a-InGaZnO4 at a low density of 4.75 g/cm³, O atom (bonded to 2 Ga and 1 Zn; 2.86 Å from the defect) at an O vacancy holding one H (charge -1; as H on metal; the missing O was bonded to 1 In, 1 Ga and 1 Zn; nearest metals In at 2.0 Å, Zn at 2.0 Å, Ga at 2.0 Å, Ga at 3.0 Å and Zn at 3.7 Å) / r2SCAN (remark: such values missed their lab check; a learned potential made the glass; it may ionize in a larger cell; metals trap two of the electrons, and in HSE06 such forms are almost never as stable as charge +1) / ¹⁷O C_Q: 4.76 MHz / η (EFG): 0.10